1. Co substituting for Cu at the coincidence interface of Al-terminated θ-CuAl2(001) with Ta-terminated WC-type TaN(0001), interfacial solute density of one atom per 1.08 nm², 3:15 surface cells in coincidence at 15°, TaN side strained by 0.1% and -3.7%: r²SCAN (remark: not checked against measurements; an idealized interface, with no sites tried inside the TaN; the host has moments that may be an artifact; the conductor would break within itself first; the fracture surfaces are metastable) free-surface segregation energy from a substitutional site in bulk CuAl2 (negative if bound), solute on the CuAl2 fracture surface -0.24 eV